Calculated properties

PBEsol + spin-orbit coupling run on α-pentatantalum trisilicide finished: maximum phonon energy = 52 meV
PBEsol + spin-orbit coupling run on Ta2PdS6 (C2/m) finished: maximum phonon energy = 48 meV
r2SCAN run on WRu3 (P-6m2) finished: maximum phonon energy = 30 meV
r2SCAN run on PrAgSb2 (P4/nmm) finished: maximum phonon energy = 19 meV